First-principles data

- orthorhombic Al₅Ni₂CoRu (Pmm2), at a pressure of 4 GPa: DFT (PBE) average DOS within approximately ±0.2 eV of the Fermi level 0.700 states/eV per atom, electron spin polarization in an energy window around E_F -17.21 %
- rhombohedral FeLaO₃ (R3̄c), NM calculation: WC average DOS within approximately ±0.2 eV of the Fermi level 1.220 states/eV per atom